Computed values

[optB88-vdW//rev-vdW-DF2] the reaction IrCp(CO)2(g) + 9/5 N2H4(g) → Ir(s) + 18/5 HCN(g) + 2 CO(g) + 3/2 H2(g) + 7/5 CH4(g) (remark: this method missed its lab check, putting depositions too far uphill): ΔEel for the reaction = 2.90 eV, reaction Gibbs energy at 200 °C with all gaseous species at partial pressures of 1 bar = -1.90 eV, reaction Gibbs energy at 300 °C with all gaseous species at partial pressures of 1 bar = -2.73 eV, reaction Gibbs energy at 400 °C with all gaseous species at partial pressures of 1 bar = -3.56 eV